## AuCu₅Sn₆ (space group R3̄), (112̄0)-oriented surface, 3.6 Å slab
r2SCAN results
mean nearest-neighbour (NN) spacing: 2.559 Å
film thickness (nucleus to nucleus): 2.122 Å
shortest interatomic distance d_min: 2.517 Å

## CsNO2 (space group P3121), Ge substituting for N, 5.56% Ge
LDA results
total spin magnetic moment of the cell: 1 μ_B
highest spin moment of any atom: 0.373 μ_B